Task: estimate the PBEsol ΔSCF on r2SCAN+rVV10 geometries result for a Cl atom (bonded to Si of the surface) of adsorbed atomic Cl on H–Si(100)(2×1) with one Si–H bond per dimer atom (at a coverage of 0.85/nm²) (remark: not checked against measurements; a bond of the surface opens).
Answer: Cl 2p3/2 XPS chemical shift referenced to the Cl atom bonded to H in the free HCl molecule -3.47 eV

Task: estimate the PBEsol ΔSCF on r2SCAN+rVV10 geometries result for a Cl atom (in AlCl2; bonded to Al, and to 3 Co of the surface) of the adsorbed product of the step AlCl3 → AlCl2* + Cl* on adsorbate-free Co (0001) facet (at a coverage of 1.19/nm²) (remark: not checked against measurements; the product may have lower forms).
Answer: BE(Cl 2p3/2) + Φ(adsorbate-free surface) − BE(Cl 2p3/2, Cl bonded to Al in AlCl3 gas) -2.32 eV

Task: estimate the r2SCAN ΔSCF on r2SCAN+rVV10 geometries result for a Cl atom (bonded to 3 W of the surface; one of 3 alike) of reacted NbCl5 (split into Cl2Nb (on W) and 3 × Cl (on W)) on adsorbate-free W (110) facet (at a coverage of 0.88/nm²) (remark: not checked against measurements; other products may be lower).
Answer: ΔE_B(Cl 2p3/2) + Φ(adsorbate-free surface), relative to the average over 5 Cl bonded to Nb in gaseous NbCl5 -1.46 eV, initial-state part of the Cl 2p3/2 shift (relative to Cl bonded to Nb in gaseous NbCl5, a mean over 5 such atoms, after adding the adsorbate-free surface's work function) 1.14 eV and final-state (screening) part of the Cl 2p3/2 shift (relative to Cl bonded to Nb in gaseous NbCl5, a mean over 5 such atoms, after adding the adsorbate-free surface's work function) -2.60 eV

Q: What does PBEsol ΔSCF on r2SCAN+rVV10 geometries give for a Cl atom (bonded to Ta, and to Ti of the surface) of intact adsorbed TaCl5 on TiN(111) covered by 2/3 ML O + 1/3 ML OH, both on the N sites that continue the bulk lattice (at a coverage of 1.08/nm²) (remark: not checked against measurements; an idealized termination; a bond of the surface opens)?
A: The ΔE_B(Cl 2p3/2) + Φ(adsorbate-free surface), relative to the average over 5 Cl bonded to Ta in gaseous TaCl5 is -2.87 eV.

Task: estimate the PBEsol ΔSCF on r2SCAN+rVV10 geometries result for a Cl atom (bonded to Nb; Cl-Nb 2.33 Å) of intact adsorbed NbCl5 on hydroxyl-covered monoclinic HfO2(-111) with OH densities of 2.3 nm⁻² (terminal) and 2.3 nm⁻² (bridging) (at a coverage of 0.76/nm²) (remark: not checked against measurements; a bond of the surface opens).
Answer: Cl 2p3/2 BE shift from the 5-atom average of Cl bonded to Nb in gas-phase NbCl5 -2.28 eV

Task: estimate the HSE06 ΔSCF on r2SCAN+rVV10 geometries result for a Cl atom (in Cl4Si2; bonded to Si; one of 4 alike) of reacted Si2Cl6 (split into Cl4Si2 (on O) and 2 × Cl (on Ga)) on beta-Ga2O3 (010) (clean surface) (at a coverage of 0.73/nm²) (remark: not checked against measurements; the surface is metastable, as it has a lower form; other products may be lower).
Answer: Cl 2p3/2 XPS chemical shift referenced to the Cl atom bonded to Si in the free Si2Cl6 molecule -1.48 eV

Task: estimate the PBEsol ΔSCF on r2SCAN+rVV10 geometries result for a Cl atom (bonded to 3 Ta of the surface; one of 2 alike) of reacted Cl2 (split into 2 × Cl (on Ta)) on adsorbate-free Ta (110) facet (at a coverage of 0.81/nm²) (remark: not checked against measurements; other products may be lower).
Answer: Cl 2p3/2 XPS BE shift (ref. Cl bonded to Cl in Cl2 gas, adsorbate-free surface WF added) -3.27 eV

Task: estimate the PBEsol ΔSCF on r2SCAN+rVV10 geometries result for a Cl atom (bonded to Hf, and to Zn of the surface) of intact adsorbed HfCl4 on wurtzite ZnO(10-10) bearing 11.9 F per nm² after fluorination (at a coverage of 0.75/nm²) (remark: not checked against measurements; the surface is metastable, as it has a lower form; at best metastable, as a reacted form is lower; a bond of the surface opens).
Answer: Cl 2p3/2 XPS chemical shift referenced to the Cl atom bonded to Hf in the free HfCl4 molecule -0.45 eV

Task: estimate the r2SCAN ΔSCF on r2SCAN+rVV10 geometries result for a Cl atom (bonded to Cl) of intact adsorbed Cl2 on bare GaN (10-10) substrate (at a coverage of 1.01/nm²) (remark: not checked against measurements; at best metastable, as a reacted form is lower; less sure, as electrons probably drifted into a level that the hole pulls down).
Answer: ΔBE(Cl 2p3/2) vs. Cl bonded to Cl in Cl2(g) -5.46 eV and Cl 2p3/2 final-state shift with respect to Cl bound to Cl in gas-phase Cl2 -3.24 eV

Task: estimate the HSE06 ΔSCF on r2SCAN+rVV10 geometries result for a Cl atom (bonded to Ta, and to Al of the surface; Cl-Ta 2.72 Å, Cl-surface Al 2.31 Å) of intact adsorbed TaCl5 on amorphous Al2O3 with 7.2 F per nm² (coverage 0.90 per nm²) (remark: not checked against measurements; one small patch, and a learned potential made the glass; the surface is metastable, as it has a lower form; a bond of the surface opens).
Answer: Cl 2p3/2 BE shift from the 5-atom average of Cl bonded to Ta in gas-phase TaCl5 -0.65 eV

Task: estimate the RPBE ΔSCF on r2SCAN+rVV10 geometries result for a Cl atom (in Cl5Si2; bonded to Si, and to Cu of the surface; Cl-Si 2.17 Å, Cl-surface Cu 2.55 Å) of reacted Si2Cl6 (split into Cl5Si2 (on Cu) and Cl (on Cu)) on adsorbate-free Cu (100) facet (at a coverage of 0.99/nm²) (remark: not checked against measurements; other products may be lower).
Answer: BE(Cl 2p3/2) + Φ(adsorbate-free surface) − BE(Cl 2p3/2, Cl bonded to Si in Si2Cl6 gas) -2.81 eV

Task: estimate the r2SCAN ΔSCF on r2SCAN+rVV10 geometries result for a Cl atom (in C10H10ClHf; bonded to Hf; accepting an H bond from O) of reacted HfCp2Cl2 (split into C10H10ClHf (on O) and Cl (on Zr)) on OH-terminated m-ZrO2(-111) (4.5 bridging OH nm⁻²) (at a coverage of 0.75/nm²) (remark: not checked against measurements; other products may be lower).
Answer: core-level Cl 2p3/2 binding-energy shift (relative to Cl bonded to Hf in gaseous HfCp2Cl2) -0.47 eV, initial-state part of the Cl 2p3/2 shift (relative to Cl bonded to Hf in gaseous HfCp2Cl2) 0.47 eV and final-state (screening) part of the Cl 2p3/2 shift (relative to Cl bonded to Hf in gaseous HfCp2Cl2) -0.94 eV

Task: estimate the RPBE ΔSCF on r2SCAN+rVV10 geometries result for a Cl atom (in Cl4W; bonded to W) of reacted WCl5 (split into Cl4W (on Ni and Si) and Cl (on Si)) on clean NiSi(010) surface (indexed in Pnma with b as the shortest axis) (at a coverage of 0.89/nm²) (remark: not checked against measurements; the thin slab distorts; the surface is metastable, as it has a lower form; other products may be lower; a charge-transfer final state, so the main line may lie higher).
Answer: BE(Cl 2p3/2) + Φ(adsorbate-free surface) − BE(Cl 2p3/2, Cl bonded to H in HCl gas) -4.44 eV

Q: What does r2SCAN ΔSCF on r2SCAN+rVV10 geometries give for a Cl atom (bonded to W) of intact adsorbed WCl5 on adsorbate-free Al (111) facet (at a coverage of 0.91/nm²) (remark: not checked against measurements; may be in another magnetic state; a charge-transfer final state, so the main line may lie higher)?
A: The BE(Cl 2p3/2) + Φ(adsorbate-free surface) − BE(Cl 2p3/2, Cl bonded to H in HCl gas) is -6.33 eV and the Cl 2p3/2 BE shift due to final-state effects, referenced to Cl bound to H in HCl vapor (WF of the adsorbate-free surface added to the BE) is -4.19 eV.

Task: estimate the PBEsol ΔSCF on r2SCAN+rVV10 geometries result for a Cl atom (bonded to Ta of the surface) of reacted SiH3Cl (split into SiH2 (on N and Ta), H (on Ta) and Cl (on Ta)) on bare cubic TaN(100), distorted (coverage 0.65 per nm²) (remark: not checked against measurements; the thin slab distorts; the surface is metastable, as it has a lower form; the slab is probably too thin, so it may be 0.4 eV off; other products may be lower).
Answer: BE(Cl 2p3/2) + Φ(adsorbate-free surface) − BE(Cl 2p3/2, Cl bonded to Si in SiH3Cl gas) -4.37 eV

Task: estimate the HSE06 ΔSCF on r2SCAN+rVV10 geometries result for a Cl atom (bonded to Si of the surface) of reacted SiCl4 (split into Cl3Si (on C and Si) and Cl (on Si)) on bare 4H-SiC(11-20) (coverage 0.93 per nm²) (remark: not checked against measurements; other products may be lower).
Answer: Cl 2p3/2 XPS chemical shift referenced to the Cl atom bonded to Si in the free SiCl4 molecule -2.55 eV